When GeSi2N4 in P21/m (+1.5% biaxial strain in the (001) plane) is calculated with GGA-PBEsol (remark: doubtful), the ΔE vs. the undeformed cell is 6.181 meV/atom.

When rutile TiO2 in P42/mnm is calculated with GGA-PBE (remark: without LO-TO splitting), the top zone-centre optical mode is 770 1/cm. When it is measured, the highest zone-centre phonon is 826 cm⁻¹ (rutile, B2g, highest Raman-active mode).